Calculated properties

Within r²SCAN shifted to the HSE06 gap, trigonal Cu₂GaAlO₄ in P3̄m1, #164 is found to have a direct absorption edge (α = 1 μm⁻¹) of 4.01 eV, a computed onset–gap separation (E_onset − E_gap) of 1.12 eV, a direct absorption edge (α = 10 μm⁻¹) of 4.13 eV, an α at 589 nm (direct transitions only) of 0.00 per μm and a theoretical maximum power conversion efficiency of a 0.5 μm thick solar cell from direct absorption of 0.0 %. Within r²SCAN+U, rhombohedral MnMoF₆ in R3̄, #148 is found to have an average net Bader charge per Mn atom of 1.70 e, an average net Bader charge per Mo atom of 2.66 e and an average net Bader charge per F atom of -0.73 e. triclinic Al(C₄O₄)(OH)·3H₂O in P1̄, #2 was studied in r²SCAN+rVV10, where its pressure derivative of the band gap equals -54.3 meV/GPa, its computed band gap volume deformation potential equals 1.20 eV, its computed dE_g^dir/d ln V equals 1.21 eV and its inverse volume compressibility equals 22.0 GPa. Within r²SCAN+rVV10, monoclinic SnI₃Cl in P2₁, #4 is found to have a centre of gravity of the occupied Cl 3p states with respect to the top of the valence band of -2.53 eV. Within r²SCAN with spin–orbit coupling, rhombohedral TlCu₂AsCl₆ in R3̄, #148 is found to have an energy separation of the spin-split valence bands of 0.00 meV, a spin-splitting parameter α of the valence band of 0.00 eV Å, an energy separation of the spin-split conduction bands of 0.00 meV and a conduction-band spin-splitting coefficient α of 0.00 eV Å. Within r2SCAN meta-GGA, Ag2ZnGa5 in C2/m is found to have an unscreened Drude plasma energy of 8.29 eV, a smallest eigenvalue of the unscreened plasma frequency tensor of 7.66 eV, a lowest plasmon energy of 12.72 eV, a localised surface plasmon Q factor (−ε1/ε2) for 633 nm light of 1.2, a solar absorptance of an opaque sample of 17 % and a daylight transmittance of a 10 nm film of 12 %. LiCmW2O8 in P-1 was studied in r2SCAN meta-GGA, where its electron effective mass at 24° from [11̄0] equals 6.6 m_e, its electron effective mass at 15° from c* equals 9.0 m_e and its electron effective mass at 17° from [110] equals 14 m_e. Within r2SCAN meta-GGA, tetragonal Ag₈Si in I4/mmm, #139 is found to have an unscreened Drude plasma energy of 6.30 eV, a smallest eigenvalue of the unscreened plasma frequency tensor of 6.03 eV, a localised surface plasmon Q factor (−ε1/ε2) for 633 nm light of 2.0, a solar absorptance of an opaque sample of 19 %, a daylight transmittance of a 10 nm film of 37 % and a width of the photon-energy range with hyperbolic dispersion of 0.00 eV. Within r2SCAN meta-GGA, rhombohedral LaRh₆Ga₁₂ in R3̄m, #166 is found to have a g(EF) of 0.26 per eV per atom. monoclinic Pd₇Pt₃ in C2/m, #12 was studied in r2SCAN meta-GGA, where its 11 component of the elastic stiffness tensor in Voigt notation equals 295 GPa, its 12 component of the elastic stiffness tensor in Voigt notation equals 187 GPa, its 13 component of the elastic stiffness tensor in Voigt notation equals 138 GPa, its 22 component of the elastic stiffness tensor in Voigt notation equals 252 GPa, its 23 component of the elastic stiffness tensor in Voigt notation equals 184 GPa and its 33 component of the elastic stiffness tensor in Voigt notation equals 285 GPa. tetragonal SrY₂PdO₅ in P4/mbm, #127 was studied in r2SCAN meta-GGA, where its convex hull distance ΔE_hull equals 56 meV/atom, its cohesive energy of the solid equals 6.08 eV atom⁻¹ and its D_calc equals 6.21 g/cm³. monoclinic Ti₁₇O₂₄N₆ in C2, #5 was studied in r²SCAN+U, where its Ti 3d orbital occupancy per atom equals 2.0, its centre of gravity of the occupied Ti 3d states with respect to the top of the valence band equals -5.35 eV, its O 2p orbital occupancy per atom equals 4.9, its centre of gravity of the occupied O 2p states with respect to the top of the valence band equals -5.27 eV, its N 2p orbital occupancy per atom equals 4.2 and its centre of gravity of the occupied N 2p states with respect to the top of the valence band equals -3.92 eV. Within r²SCAN shifted to the HSE06 gap, tetragonal Sr₂HfO₄ in P4₂/ncm, #138 is found to have a static index of refraction (electronic only) of 1.89, a clamped-ion dielectric permittivity ε(∞) of 3.58, a n(589 nm) of 1.92, a zero-frequency electronic birefringence Δn(0) of 0.022, a Δn at 589 nm of 0.023 and an Abbe number Vd of 43. Within r2SCAN meta-GGA, cubic CuV₄S₈ in F4̄3m, #216 is found to have a position of the reflectivity dip of 510 nm and a reflectance at the dip of 29 %. hexagonal ScZnIn in P6₃/mmc, #194 was studied in r2SCAN meta-GGA, where its In NQCC (absolute value) equals 231 MHz and its max. NQR freq. (In) equals 38.4 MHz. Within r²SCAN+rVV10, triclinic C₁₆H₂₀Br₆N₆O₂Re in P1̄, #2 is found to have a convex hull distance ΔE_hull of 308 meV/atom, a cohesive energy of the solid of 4.49 eV atom⁻¹, a D_calc of 2.69 g/cm³ and a SOC-corrected formation energy of -0.151 eV atom⁻¹. Within r²SCAN shifted to the HSE06 gap, trigonal PdGeTeO₆ in P3̄1c, #163 is found to have a direct absorption edge (α = 1 μm⁻¹) of 3.45 eV, a computed onset–gap separation (E_onset − E_gap) of 0.07 eV, a direct absorption edge (α = 10 μm⁻¹) of 3.50 eV, an α at 589 nm (direct transitions only) of 0.00 per μm and a theoretical maximum power conversion efficiency of a 0.5 μm thick solar cell from direct absorption of 1.4 %. orthorhombic TiNbPd₄ in Pmmm, #47 was studied in r2SCAN meta-GGA, where its V/N equals 15.4 Å3/atom. orthorhombic Sr₃Cu₂Ga₉ in Immm, #71 was studied in r2SCAN meta-GGA, where its formation enthalpy equals -0.38 eV atom⁻¹. triclinic C₁₁H₉ClN₂ in P1̄, #2 was studied in r²SCAN+rVV10, where its electron density-of-states effective mass equals 3.0 m_e, its electron effective density of states (Nc) at 300 K equals 1.3e+20 cm^-3, its energy difference between the first and second conduction bands equals 0.05 eV, its hole eff. mass equals 4.3 m_e, its hole DOS effective mass equals 4.8 m_e and its 300 K effective density of valence-band states NV equals 2.7e+20 cm^-3. Within r²SCAN+rVV10, Na3TcCl7 in Cm is found to have a V/N of 27.2 Å3/atom. Within r2SCAN meta-GGA, monoclinic Sr₂Co₂As₂N in C2/m, #12 is found to have a Co NQCC (absolute value) of 51.7 MHz, a max. NQR freq. (Co) of 10.3 MHz, an EFG tensor eigenvalue Vzz for As of 4.42 ×10²¹ V/m², an electric field gradient asymmetry η at the arsenic nucleus of 0.55, an As NQCC (absolute value) of 33.3 MHz and a max. NQR freq. (As) of 17.5 MHz. Within r²SCAN+rVV10 shifted to the HSE06 gap, tetragonal Cs₂ReCl₅F in I4mm, #107 is found to have a static index of refraction (electronic only) of 1.78, a clamped-ion dielectric permittivity ε(∞) of 3.15, a n(589 nm) of 1.81, a zero-frequency electronic birefringence Δn(0) of 0.066, a Δn at 589 nm of 0.080 and an Abbe number Vd of 27. Within r²SCAN+rVV10, tetragonal TlAg₂InSe₄ in I4̄, #82 is found to have a mean Tl Bader volume of 26.6 Å^3, a mean Ag Bader volume of 24.0 Å^3, a mean In Bader volume of 21.5 Å^3 and a mean Se Bader volume of 32.3 Å^3.